DFT results

formula	space group	method	R(450 nm) [%]	R(550 nm) [%]	R(633 nm) [%]	R(650 nm) [%]
NiCu2Sn4	#12	r2SCAN meta-GGA	67	66	69	69
CaIn3	I4/mmm	r2SCAN meta-GGA	73	77	79	80
V2WIr3	#123	r2SCAN meta-GGA	62	60	55	55
SrIrSb	Pnma	r2SCAN meta-GGA	33	37	47	49